## anatase hafnium oxide (I4₁/amd)
DFT-PBE results
remark: doubtful
energy difference ΔE with respect to the fluorite structure: -79.32 meV/atom